Relaxed structures from a DFT study of interstitial N at the Si core of the basal 30° Shockley partial in SiC (P63mc)

They can include metastable forms and reference structures, such as a clean host or a free molecule. Learned potentials proposed many of the starting structures, and made any amorphous part.

The defect in the perfect supercell (C448NSi448, charge +3), relaxed in r2SCAN:
897
Lattice="18.6574 -20.1532 -1.5388 18.6574 20.1532 1.5388 0 0 12.3107" pbc="T T T"
Si 17.734 -17.586 0
C 17.76 -15.717 0
Si 15.978 -15.096 0
Si 21.324 -15.104 0
C 15.988 -13.218 0
C 21.323 -13.226 0
Si 14.21 -12.588 0
Si 19.546 -12.586 0
Si 24.88 -12.594 0
C 14.215 -10.698 0
C 19.547 -10.698 0
C 24.877 -10.703 0
Si 10.665 -10.081 -0.001
Si 15.992 -10.072 0
Si 21.325 -10.073 0
Si 26.655 -10.078 0
C 10.665 -8.191 -0.001
C 15.993 -8.187 0
C 21.324 -8.188 0
C 26.655 -8.191 0
Si 7.125 -7.575 0
Si 12.444 -7.558 -0.001
Si 17.771 -7.554 0
Si 23.101 -7.557 0
Si 28.43 -7.56 0
C 7.107 -5.677 0.012
C 12.442 -5.664 0
C 17.771 -5.662 0
C 23.101 -5.664 0
C 28.432 -5.665 0
Si 5.365 -5.058 -0.025
Si 10.672 -5.042 -0.001
Si 15.996 -5.038 0
Si 21.324 -5.039 0
Si 26.652 -5.041 0
Si 31.98 -5.044 0
C 5.349 -3.185 0.009
C 10.668 -3.154 -0.001
C 15.995 -3.151 0
C 21.324 -3.151 0
C 26.653 -3.152 0
C 31.985 -3.152 0
Si 3.589 -2.564 -0.016
Si 8.902 -2.523 -0.003
Si 14.221 -2.52 0
Si 19.547 -2.52 0
Si 24.874 -2.521 0
Si 30.199 -2.522 -0.001
C 3.6 -0.656 -0.028
C 8.892 -0.63 -0.002
C 14.217 -0.626 -0.001
C 19.546 -0.626 0
C 24.874 -0.626 0
C 30.197 -0.626 -0.001
C 35.468 -0.629 -0.022
Si 10.675 -0.001 -0.001
Si 15.996 -0.002 0
Si 21.322 -0.003 0
Si 26.647 -0.003 0
C 15.099 -15.732 1.54
C 20.432 -15.739 1.536
Si 18.653 -15.096 1.541
C 13.324 -13.224 1.539
C 18.657 -13.22 1.539
C 23.988 -13.229 1.538
Si 16.877 -12.585 1.539
Si 22.214 -12.591 1.539
C 11.55 -10.701 1.539
C 16.881 -10.697 1.539
C 22.212 -10.701 1.538
Si 13.328 -10.074 1.538
Si 18.659 -10.071 1.539
Si 23.99 -10.076 1.538
C 8.003 -8.196 1.538
C 13.328 -8.188 1.538
C 18.659 -8.187 1.538
C 23.99 -8.19 1.538
C 29.32 -8.191 1.539
Si 9.785 -7.564 1.538
Si 15.107 -7.555 1.538
Si 20.436 -7.555 1.538
Si 25.766 -7.559 1.539
C 9.779 -5.668 1.538
C 15.106 -5.662 1.539
C 20.436 -5.663 1.538
C 25.766 -5.665 1.539
C 31.098 -5.665 1.539
Si 8.018 -5.044 1.538
Si 13.333 -5.039 1.539
Si 18.66 -5.038 1.538
Si 23.988 -5.04 1.538
Si 29.316 -5.042 1.539
C 8.01 -3.158 1.538
C 13.331 -3.152 1.539
C 18.659 -3.151 1.538
C 23.988 -3.152 1.538
C 29.318 -3.152 1.539
Si 6.249 -2.531 1.538
Si 11.561 -2.521 1.538
Si 16.884 -2.52 1.539
Si 22.211 -2.521 1.538
Si 27.537 -2.522 1.539
Si 32.859 -2.521 1.538
C 1.336 -0.992 1.538
C 6.234 -0.638 1.538
C 11.554 -0.627 1.539
C 16.882 -0.625 1.539
C 22.21 -0.626 1.539
C 27.537 -0.626 1.538
C 32.852 -0.624 1.539
C 0.342 -0.217 1.539
Si 2.941 0.039 1.538
Si 8.021 -0.002 1.538
Si 13.334 -0.001 1.538
Si 18.659 -0.003 1.538
Si 23.985 -0.003 1.538
Si 29.306 -0.001 1.539
Si 34.598 0.016 1.538
C 2.658 1.869 1.538
C 8 1.883 1.538
C 13.328 1.886 1.538
C 18.657 1.887 1.539
C 23.986 1.886 1.538
C 29.314 1.887 1.539
C 34.639 1.895 1.538
Si 4.465 2.534 1.538
Si 9.783 2.519 1.538
Si 15.107 2.517 1.538
Si 20.434 2.515 1.538
Si 25.76 2.516 1.538
Si 31.083 2.523 1.539
C 4.441 4.412 1.538
C 9.774 4.411 1.538
C 15.104 4.412 1.538
C 20.434 4.412 1.538
C 25.764 4.412 1.538
C 31.092 4.415 1.539
Si 8.001 5.039 1.538
Si 13.329 5.035 1.538
Si 18.657 5.032 1.539
Si 23.986 5.031 1.538
Si 29.312 5.038 1.539
C 7.997 6.924 1.538
C 13.327 6.924 1.538
C 18.658 6.924 1.539
C 23.988 6.924 1.538
C 29.317 6.926 1.538
Si 16.88 7.55 1.538
Si 22.212 7.546 1.538
Si 11.551 7.555 1.538
Si 27.541 7.553 1.538
C 11.551 9.45 1.539
C 16.882 9.448 1.539
C 22.214 9.449 1.537
C 27.543 9.449 1.538
Si 13.326 10.071 1.539
Si 18.657 10.06 1.537
Si 23.991 10.058 1.538
C 13.329 11.963 1.539
C 18.662 11.956 1.538
C 23.993 11.97 1.54
Si 15.102 12.587 1.538
Si 20.436 12.563 1.527
C 15.108 14.488 1.539
C 20.463 14.463 1.541
Si 18.659 15.066 1.532
C 18.672 16.98 1.536
Si 16.871 17.619 1.537
C 18.629 -18.186 1.569
Si 20.437 -17.619 1.555
Si 17.735 -17.575 3.12
C 17.758 -15.708 3.087
Si 15.976 -15.094 3.081
Si 21.326 -15.107 3.079
C 15.988 -13.216 3.078
C 21.322 -13.226 3.077
Si 14.209 -12.587 3.078
Si 19.547 -12.585 3.078
Si 24.879 -12.594 3.078
C 14.214 -10.697 3.077
C 19.547 -10.698 3.077
C 24.877 -10.703 3.077
Si 10.665 -10.081 3.078
Si 15.992 -10.071 3.078
Si 21.325 -10.073 3.077
Si 26.655 -10.078 3.077
C 10.665 -8.191 3.078
C 15.993 -8.186 3.077
C 21.324 -8.188 3.077
C 26.655 -8.191 3.077
Si 7.125 -7.575 3.077
Si 12.444 -7.558 3.078
Si 17.771 -7.554 3.077
Si 23.101 -7.557 3.077
Si 28.43 -7.56 3.077
C 7.108 -5.677 3.065
C 12.442 -5.664 3.078
C 17.771 -5.662 3.077
C 23.101 -5.664 3.077
C 28.432 -5.665 3.077
Si 5.365 -5.058 3.102
Si 10.672 -5.042 3.078
Si 15.996 -5.038 3.078
Si 21.324 -5.039 3.077
Si 26.652 -5.041 3.077
Si 31.98 -5.044 3.077
C 5.349 -3.185 3.068
C 10.668 -3.154 3.078
C 15.995 -3.151 3.077
C 21.324 -3.151 3.077
C 26.653 -3.152 3.077
C 31.985 -3.152 3.077
Si 3.589 -2.564 3.092
Si 8.902 -2.523 3.079
Si 14.221 -2.52 3.078
Si 19.547 -2.52 3.077
Si 24.874 -2.521 3.077
Si 30.199 -2.522 3.078
C 3.6 -0.656 3.105
C 8.892 -0.63 3.079
C 14.217 -0.626 3.078
C 19.546 -0.626 3.077
C 24.874 -0.626 3.077
C 30.197 -0.626 3.078
C 35.468 -0.629 3.099
Si 5.39 -0.001 3.093
Si 10.675 -0.001 3.078
Si 15.996 -0.002 3.078
Si 21.322 -0.003 3.077
Si 26.647 -0.003 3.077
Si 31.96 0.003 3.08
C 5.335 1.88 3.078
C 10.664 1.885 3.078
C 15.993 1.887 3.077
C 21.322 1.886 3.077
C 26.65 1.886 3.077
C 31.976 1.889 3.079
Si 7.122 2.522 3.079
Si 12.444 2.518 3.078
Si 17.77 2.516 3.077
Si 23.097 2.515 3.077
Si 28.422 2.519 3.077
Si 33.741 2.533 3.083
C 7.108 4.41 3.077
C 12.439 4.412 3.077
C 17.769 4.412 3.077
C 23.099 4.412 3.077
C 28.428 4.413 3.077
Si 5.336 5.042 3.08
Si 10.665 5.037 3.078
Si 15.993 5.033 3.077
Si 21.322 5.031 3.077
Si 26.65 5.034 3.077
Si 31.974 5.045 3.078
C 10.662 6.924 3.077
C 15.992 6.924 3.077
C 21.324 6.924 3.077
C 26.653 6.925 3.077
Si 19.547 7.548 3.077
Si 24.877 7.548 3.077
Si 8.887 7.557 3.078
Si 14.215 7.553 3.077
Si 30.204 7.558 3.078
C 8.886 9.45 3.077
C 14.216 9.449 3.077
C 24.879 9.45 3.077
C 19.551 9.452 3.077
Si 10.662 10.073 3.077
Si 15.991 10.066 3.077
Si 21.329 10.056 3.077
Si 26.66 10.064 3.077
C 15.994 11.96 3.077
C 21.338 11.972 3.077
Si 23.118 12.533 3.077
Si 12.437 12.591 3.077
Si 17.767 12.574 3.077
N 23.131 14.444 3.077
C 17.776 14.478 3.077
Si 21.357 15.019 3.077
Si 15.988 15.103 3.077
C 21.426 16.867 3.077
C 15.996 17.006 3.077
Si 19.635 17.319 3.077
Si 37.117 0.15 3.298
C 18.65 -18.257 4.621
Si 20.432 -17.623 4.621
C 15.096 -15.732 4.618
C 20.431 -15.737 4.615
Si 18.657 -15.093 4.623
C 13.324 -13.223 4.616
C 18.658 -13.216 4.618
C 23.988 -13.229 4.616
Si 16.878 -12.584 4.617
Si 22.214 -12.591 4.616
C 11.55 -10.701 4.617
C 16.881 -10.696 4.616
C 22.212 -10.701 4.616
Si 13.327 -10.074 4.617
Si 18.659 -10.07 4.616
Si 23.99 -10.076 4.616
C 7.999 -8.193 4.617
C 13.328 -8.188 4.617
C 18.659 -8.186 4.616
C 23.99 -8.19 4.616
C 29.32 -8.191 4.616
Si 9.781 -7.563 4.616
Si 15.107 -7.555 4.616
Si 20.437 -7.555 4.616
Si 25.766 -7.559 4.616
C 9.774 -5.668 4.613
C 15.106 -5.662 4.616
C 20.436 -5.663 4.616
C 25.766 -5.665 4.616
C 31.098 -5.665 4.616
Si 8.008 -5.046 4.62
Si 13.333 -5.039 4.617
Si 18.66 -5.038 4.616
Si 23.988 -5.04 4.616
Si 29.316 -5.043 4.616
C 8.005 -3.159 4.616
C 13.331 -3.152 4.617
C 18.659 -3.151 4.616
C 23.988 -3.152 4.616
C 29.318 -3.153 4.616
Si 6.241 -2.535 4.624
Si 11.56 -2.521 4.617
Si 16.884 -2.519 4.616
Si 22.211 -2.521 4.616
Si 27.537 -2.522 4.616
Si 32.863 -2.525 4.617
C 0.873 -0.613 4.606
C 6.234 -0.641 4.624
C 11.554 -0.627 4.617
C 16.882 -0.625 4.616
C 22.21 -0.626 4.616
C 27.537 -0.626 4.616
C 32.846 -0.627 4.624
Si 2.667 0.01 4.623
Si 8.018 -0.002 4.621
Si 13.334 -0.002 4.617
Si 18.659 -0.003 4.616
Si 23.985 -0.003 4.616
Si 29.306 -0.001 4.617
C 2.665 1.886 4.616
C 7.999 1.882 4.617
C 13.328 1.886 4.616
C 18.658 1.887 4.616
C 23.986 1.886 4.616
C 29.313 1.887 4.617
C 34.636 1.897 4.624
Si 4.451 2.523 4.62
Si 9.781 2.519 4.617
Si 15.107 2.517 4.616
Si 20.434 2.515 4.616
Si 25.76 2.516 4.616
Si 31.082 2.524 4.618
C 4.442 4.41 4.616
C 9.773 4.411 4.616
C 15.104 4.412 4.616
C 20.434 4.412 4.616
C 25.763 4.412 4.616
C 31.091 4.416 4.617
Si 8.001 5.039 4.617
Si 13.329 5.035 4.616
Si 18.657 5.032 4.616
Si 23.986 5.031 4.616
Si 29.312 5.038 4.616
C 7.996 6.923 4.616
C 13.327 6.924 4.616
C 18.658 6.924 4.616
C 23.988 6.924 4.616
C 29.317 6.926 4.616
Si 16.88 7.55 4.616
Si 22.212 7.546 4.617
Si 11.551 7.555 4.616
Si 27.541 7.553 4.617
C 11.551 9.45 4.616
C 16.882 9.448 4.616
C 22.214 9.449 4.617
C 27.543 9.449 4.617
Si 13.326 10.071 4.616
Si 18.657 10.06 4.618
Si 23.991 10.058 4.616
C 13.329 11.963 4.616
C 18.662 11.956 4.617
C 23.993 11.97 4.614
Si 15.102 12.587 4.616
Si 20.436 12.563 4.627
C 15.108 14.488 4.616
C 20.463 14.463 4.613
Si 18.659 15.066 4.623
C 18.672 16.98 4.618
Si 16.871 17.619 4.617
Si 34.59 0.01 4.657
C 23.1 14.48 6.137
Si 17.755 -17.616 6.155
C 17.764 -15.73 6.155
Si 15.983 -15.101 6.155
Si 21.326 -15.108 6.155
C 15.99 -13.22 6.155
C 21.323 -13.226 6.155
Si 14.211 -12.589 6.155
Si 19.549 -12.583 6.155
Si 24.879 -12.595 6.155
C 14.215 -10.698 6.155
C 19.548 -10.696 6.155
C 24.877 -10.703 6.155
Si 10.663 -10.079 6.155
Si 15.992 -10.071 6.155
Si 21.325 -10.072 6.155
Si 26.655 -10.078 6.155
C 10.663 -8.19 6.155
C 15.993 -8.186 6.155
C 21.325 -8.188 6.155
C 26.655 -8.191 6.155
Si 7.114 -7.566 6.156
Si 12.443 -7.558 6.155
Si 17.771 -7.554 6.155
Si 23.102 -7.557 6.155
Si 28.43 -7.56 6.155
C 7.109 -5.668 6.153
C 12.439 -5.664 6.154
C 17.77 -5.662 6.155
C 23.101 -5.664 6.155
C 28.432 -5.665 6.155
Si 5.342 -5.047 6.157
Si 10.668 -5.042 6.155
Si 15.996 -5.038 6.155
Si 21.324 -5.039 6.155
Si 26.652 -5.041 6.155
Si 31.981 -5.045 6.155
C 5.332 -3.158 6.153
C 10.666 -3.154 6.155
C 15.995 -3.151 6.155
C 21.324 -3.151 6.155
C 26.653 -3.153 6.155
C 31.985 -3.153 6.155
Si 3.561 -2.523 6.16
Si 8.898 -2.523 6.158
Si 14.221 -2.52 6.155
Si 19.547 -2.52 6.155
Si 24.874 -2.521 6.155
Si 30.2 -2.522 6.155
C 3.549 -0.629 6.152
C 8.89 -0.63 6.158
C 14.218 -0.626 6.155
C 19.546 -0.626 6.155
C 24.873 -0.626 6.155
C 30.195 -0.627 6.157
C 35.529 -0.623 6.159
Si 5.337 -0.002 6.157
Si 10.672 -0.002 6.157
Si 15.996 -0.002 6.155
Si 21.322 -0.003 6.155
Si 26.645 -0.003 6.155
Si 31.958 0.003 6.163
Si 37.299 0.012 6.18
C 5.332 1.881 6.154
C 10.663 1.885 6.155
C 15.993 1.887 6.155
C 21.322 1.886 6.155
C 26.649 1.886 6.155
C 31.973 1.89 6.157
Si 7.115 2.519 6.156
Si 12.444 2.518 6.155
Si 17.77 2.516 6.155
Si 23.097 2.515 6.155
Si 28.421 2.519 6.155
Si 33.738 2.533 6.163
C 7.108 4.41 6.155
C 12.439 4.412 6.155
C 17.769 4.412 6.155
C 23.099 4.412 6.155
C 28.427 4.414 6.155
Si 5.335 5.041 6.156
Si 10.665 5.037 6.155
Si 15.993 5.033 6.155
Si 21.322 5.031 6.155
Si 26.649 5.035 6.155
Si 31.973 5.045 6.156
C 10.662 6.924 6.155
C 15.992 6.924 6.155
C 21.323 6.923 6.155
C 26.652 6.926 6.155
Si 19.545 7.547 6.156
Si 8.887 7.557 6.155
Si 14.215 7.553 6.155
Si 24.876 7.55 6.155
Si 30.204 7.559 6.156
C 8.886 9.45 6.155
C 14.216 9.45 6.155
C 19.548 9.447 6.156
C 24.878 9.452 6.154
Si 10.662 10.073 6.155
Si 15.991 10.067 6.155
Si 21.323 10.058 6.159
Si 26.658 10.068 6.156
C 15.994 11.961 6.155
C 21.327 11.953 6.159
Si 12.437 12.591 6.155
Si 17.768 12.577 6.159
Si 23.1 12.576 6.161
C 17.777 14.48 6.158
Si 15.989 15.104 6.156
Si 21.325 15.102 6.164
C 15.998 16.998 6.154
C 21.325 17 6.154
Si 19.547 17.629 6.159
C 18.65 -18.257 7.689
Si 20.432 -17.623 7.688
C 15.096 -15.732 7.692
C 20.431 -15.737 7.694
Si 18.657 -15.093 7.687
C 13.324 -13.223 7.694
C 18.658 -13.216 7.692
C 23.988 -13.229 7.694
Si 16.878 -12.584 7.693
Si 22.214 -12.591 7.693
C 11.55 -10.7 7.694
C 16.881 -10.696 7.694
C 22.212 -10.701 7.694
Si 13.327 -10.074 7.694
Si 18.659 -10.07 7.694
Si 23.99 -10.076 7.694
C 7.998 -8.191 7.694
C 13.328 -8.187 7.694
C 18.659 -8.186 7.694
C 23.99 -8.19 7.694
C 29.32 -8.191 7.694
Si 9.778 -7.561 7.694
Si 15.106 -7.555 7.694
Si 20.437 -7.555 7.694
Si 25.766 -7.559 7.694
C 9.774 -5.666 7.694
C 15.105 -5.662 7.694
C 20.436 -5.663 7.694
C 25.766 -5.665 7.694
C 31.098 -5.666 7.694
Si 8.005 -5.044 7.694
Si 13.331 -5.039 7.694
Si 18.66 -5.038 7.694
Si 23.988 -5.04 7.694
Si 29.316 -5.043 7.694
C 7.999 -3.155 7.694
C 13.33 -3.152 7.694
C 18.659 -3.151 7.694
C 23.988 -3.152 7.694
C 29.319 -3.153 7.694
Si 6.229 -2.524 7.694
Si 11.559 -2.521 7.694
Si 16.884 -2.52 7.694
Si 22.211 -2.521 7.694
Si 27.537 -2.522 7.694
Si 32.864 -2.522 7.694
C 0.889 -0.625 7.694
C 6.217 -0.632 7.694
C 11.554 -0.628 7.694
C 16.882 -0.625 7.694
C 22.21 -0.626 7.694
C 27.535 -0.627 7.694
C 32.863 -0.624 7.694
Si 2.668 0.005 7.694
Si 8.004 -0.002 7.694
Si 13.334 -0.002 7.694
Si 18.659 -0.003 7.694
Si 23.985 -0.003 7.694
Si 29.302 -0.001 7.694
Si 34.629 0.007 7.694
C 2.663 1.887 7.694
C 7.997 1.883 7.694
C 13.328 1.886 7.694
C 18.658 1.886 7.694
C 23.986 1.886 7.694
C 29.31 1.888 7.694
C 34.64 1.894 7.694
Si 4.447 2.522 7.694
Si 9.779 2.518 7.694
Si 15.107 2.517 7.694
Si 20.434 2.515 7.694
Si 25.76 2.516 7.694
Si 31.078 2.525 7.694
C 4.442 4.411 7.694
C 9.773 4.411 7.694
C 15.104 4.412 7.694
C 20.434 4.411 7.694
C 25.763 4.412 7.694
C 31.089 4.417 7.694
Si 8 5.038 7.694
Si 13.329 5.035 7.694
Si 18.657 5.031 7.694
Si 23.986 5.032 7.694
Si 29.311 5.039 7.694
C 7.996 6.923 7.694
C 13.327 6.924 7.694
C 18.658 6.923 7.694
C 23.988 6.924 7.694
C 29.316 6.927 7.694
Si 22.211 7.547 7.695
Si 11.551 7.555 7.694
Si 16.88 7.55 7.694
Si 27.54 7.554 7.694
C 11.551 9.45 7.694
C 16.882 9.449 7.694
C 22.213 9.446 7.695
C 27.542 9.451 7.694
Si 13.326 10.071 7.694
Si 18.657 10.064 7.695
Si 23.99 10.065 7.695
C 13.329 11.962 7.694
C 18.66 11.959 7.695
C 23.991 11.961 7.693
Si 15.102 12.588 7.694
Si 20.434 12.582 7.697
C 15.108 14.487 7.693
C 20.439 14.485 7.693
Si 18.66 15.106 7.697
C 18.66 17.004 7.691
Si 16.874 17.63 7.697
Si 17.735 -17.575 9.19
C 17.758 -15.708 9.223
Si 15.976 -15.094 9.229
Si 21.326 -15.107 9.231
C 15.988 -13.216 9.232
C 21.322 -13.226 9.233
Si 14.209 -12.587 9.232
Si 19.547 -12.585 9.232
Si 24.879 -12.594 9.232
C 14.214 -10.697 9.233
C 19.547 -10.698 9.233
C 24.877 -10.703 9.233
Si 10.663 -10.079 9.232
Si 15.992 -10.071 9.232
Si 21.325 -10.073 9.232
Si 26.655 -10.078 9.233
C 10.663 -8.19 9.232
C 15.993 -8.186 9.233
C 21.324 -8.188 9.233
C 26.655 -8.191 9.233
Si 7.114 -7.566 9.231
Si 12.443 -7.558 9.233
Si 17.771 -7.554 9.233
Si 23.101 -7.557 9.233
Si 28.43 -7.56 9.233
C 7.109 -5.668 9.234
C 12.439 -5.664 9.233
C 17.77 -5.662 9.233
C 23.101 -5.664 9.233
C 28.432 -5.665 9.233
Si 5.342 -5.047 9.23
Si 10.668 -5.042 9.232
Si 15.996 -5.038 9.233
Si 21.324 -5.039 9.233
Si 26.652 -5.041 9.233
Si 31.981 -5.045 9.232
C 5.332 -3.158 9.234
C 10.666 -3.154 9.232
C 15.995 -3.151 9.233
C 21.324 -3.151 9.233
C 26.653 -3.153 9.233
C 31.985 -3.153 9.232
Si 3.561 -2.523 9.227
Si 8.898 -2.523 9.23
Si 14.221 -2.52 9.232
Si 19.547 -2.52 9.233
Si 24.874 -2.521 9.233
Si 30.199 -2.522 9.232
C 3.549 -0.629 9.235
C 8.89 -0.63 9.23
C 14.218 -0.626 9.232
C 19.546 -0.626 9.233
C 24.873 -0.626 9.233
C 30.195 -0.627 9.231
C 35.529 -0.623 9.229
Si 5.337 -0.002 9.23
Si 10.672 -0.002 9.231
Si 15.996 -0.002 9.233
Si 21.322 -0.003 9.233
Si 26.645 -0.003 9.233
Si 31.958 0.003 9.225
Si 37.299 0.012 9.208
C 5.332 1.881 9.233
C 10.663 1.885 9.232
C 15.993 1.886 9.233
C 21.322 1.886 9.233
C 26.649 1.886 9.233
C 31.973 1.89 9.231
Si 7.115 2.519 9.232
Si 12.444 2.518 9.232
Si 17.77 2.516 9.233
Si 23.097 2.515 9.233
Si 28.421 2.519 9.233
Si 33.738 2.533 9.225
C 7.108 4.41 9.233
C 12.439 4.412 9.233
C 17.769 4.411 9.233
C 23.099 4.412 9.233
C 28.427 4.414 9.233
Si 5.335 5.041 9.232
Si 10.665 5.037 9.232
Si 15.993 5.033 9.233
Si 21.322 5.031 9.233
Si 26.649 5.035 9.233
Si 31.973 5.045 9.232
C 10.662 6.924 9.233
C 15.992 6.924 9.233
C 21.323 6.922 9.233
C 26.652 6.925 9.233
Si 19.546 7.548 9.233
Si 8.887 7.557 9.232
Si 14.216 7.553 9.233
Si 24.876 7.551 9.233
Si 30.203 7.559 9.233
C 8.886 9.45 9.233
C 14.216 9.45 9.233
C 19.548 9.447 9.233
C 24.878 9.45 9.233
Si 10.662 10.073 9.233
Si 15.991 10.068 9.233
Si 21.323 10.063 9.232
Si 26.656 10.07 9.233
C 15.995 11.962 9.233
C 21.325 11.959 9.232
Si 12.437 12.591 9.233
Si 17.767 12.586 9.232
Si 23.101 12.584 9.232
C 17.773 14.489 9.233
C 23.101 14.484 9.232
Si 15.99 15.108 9.233
Si 21.327 15.107 9.232
C 15.992 17.002 9.233
C 21.324 17 9.232
Si 19.548 17.629 9.232
C 18.629 -18.186 10.741
Si 34.59 0.01 10.731
Si 20.437 -17.619 10.755
C 15.099 -15.732 10.77
C 20.432 -15.739 10.774
Si 18.653 -15.096 10.769
C 13.324 -13.224 10.771
C 18.657 -13.22 10.771
C 23.988 -13.229 10.772
Si 16.877 -12.585 10.771
Si 22.214 -12.591 10.771
C 11.55 -10.701 10.771
C 16.881 -10.697 10.771
C 22.212 -10.701 10.772
Si 13.327 -10.074 10.771
Si 18.659 -10.071 10.771
Si 23.99 -10.076 10.771
C 7.999 -8.193 10.771
C 13.328 -8.188 10.771
C 18.659 -8.187 10.771
C 23.99 -8.19 10.771
C 29.32 -8.191 10.772
Si 9.781 -7.563 10.771
Si 15.107 -7.555 10.771
Si 20.436 -7.555 10.771
Si 25.766 -7.559 10.771
C 9.774 -5.668 10.775
C 15.106 -5.663 10.771
C 20.436 -5.663 10.771
C 25.766 -5.665 10.772
C 31.098 -5.665 10.772
Si 8.007 -5.046 10.767
Si 13.333 -5.039 10.771
Si 18.66 -5.038 10.771
Si 23.988 -5.04 10.771
Si 29.316 -5.043 10.772
C 8.005 -3.159 10.772
C 13.331 -3.152 10.771
C 18.659 -3.151 10.771
C 23.988 -3.152 10.772
C 29.318 -3.153 10.771
Si 6.241 -2.535 10.763
Si 11.56 -2.521 10.77
Si 16.884 -2.519 10.771
Si 22.211 -2.521 10.771
Si 27.537 -2.522 10.771
Si 32.863 -2.525 10.77
C 0.873 -0.613 10.781
C 6.234 -0.64 10.763
C 11.554 -0.627 10.771
C 16.882 -0.625 10.771
C 22.21 -0.626 10.772
C 27.537 -0.626 10.771
C 32.846 -0.627 10.764
Si 2.667 0.01 10.765
Si 8.018 -0.002 10.767
Si 13.334 -0.002 10.771
Si 18.659 -0.003 10.772
Si 23.985 -0.003 10.772
Si 29.306 -0.001 10.771
C 2.665 1.886 10.771
C 7.999 1.882 10.771
C 13.328 1.886 10.771
C 18.658 1.886 10.772
C 23.986 1.886 10.772
C 29.312 1.887 10.771
C 34.636 1.897 10.764
Si 4.451 2.523 10.767
Si 9.781 2.519 10.771
Si 15.107 2.517 10.771
Si 20.434 2.515 10.772
Si 25.76 2.516 10.772
Si 31.082 2.524 10.77
C 4.442 4.41 10.772
C 9.773 4.411 10.771
C 15.104 4.412 10.771
C 20.434 4.411 10.771
C 25.763 4.412 10.772
C 31.091 4.416 10.771
Si 8.001 5.039 10.77
Si 13.329 5.035 10.771
Si 18.657 5.031 10.771
Si 23.986 5.032 10.771
Si 29.312 5.039 10.771
C 7.996 6.923 10.771
C 13.327 6.924 10.771
C 18.658 6.923 10.771
C 23.988 6.924 10.772
C 29.317 6.927 10.771
Si 22.211 7.547 10.77
Si 11.551 7.555 10.771
Si 16.88 7.55 10.771
Si 27.54 7.554 10.771
C 11.551 9.45 10.772
C 16.882 9.449 10.771
C 22.213 9.446 10.77
C 27.542 9.45 10.771
Si 13.326 10.071 10.771
Si 18.657 10.064 10.77
Si 23.99 10.065 10.77
C 13.329 11.962 10.772
C 18.66 11.959 10.77
C 23.991 11.961 10.771
Si 15.102 12.588 10.771
Si 20.434 12.581 10.768
C 15.108 14.487 10.772
C 20.439 14.485 10.771
Si 18.66 15.106 10.768
C 18.66 17.004 10.774
Si 16.875 17.63 10.769
Si 37.117 0.149 12.089
Si 5.39 -0.001 12.295
Si 31.96 0.003 12.308
C 5.335 1.88 12.309
C 10.664 1.885 12.31
C 15.993 1.887 12.31
C 21.322 1.886 12.31
C 26.65 1.886 12.31
C 31.976 1.89 12.309
Si 7.122 2.522 12.309
Si 12.444 2.518 12.31
Si 17.77 2.516 12.31
Si 23.097 2.515 12.31
Si 28.422 2.519 12.31
Si 33.741 2.533 12.305
C 7.108 4.41 12.31
C 12.439 4.412 12.31
C 17.769 4.412 12.311
C 23.099 4.412 12.31
C 28.428 4.413 12.31
Si 5.336 5.042 12.307
Si 10.665 5.037 12.31
Si 15.993 5.033 12.31
Si 21.322 5.031 12.31
Si 26.649 5.034 12.31
Si 31.974 5.045 12.31
C 10.662 6.924 12.31
C 15.992 6.924 12.31
C 21.323 6.923 12.31
C 26.652 6.925 12.31
Si 19.545 7.547 12.309
Si 8.887 7.557 12.31
Si 14.215 7.553 12.31
Si 24.876 7.55 12.31
Si 30.204 7.558 12.31
C 8.886 9.45 12.31
C 14.216 9.45 12.31
C 19.548 9.447 12.309
C 24.878 9.452 12.311
Si 10.662 10.073 12.31
Si 15.991 10.067 12.31
Si 21.324 10.058 12.306
Si 26.658 10.068 12.31
C 15.994 11.961 12.31
C 21.327 11.953 12.306
Si 12.437 12.591 12.31
Si 17.768 12.577 12.306
Si 23.1 12.576 12.304
C 17.777 14.48 12.307
C 23.1 14.48 12.328
Si 15.989 15.104 12.309
Si 21.326 15.102 12.301
C 15.998 16.998 12.311
C 21.325 17 12.31
Si 19.547 17.629 12.306
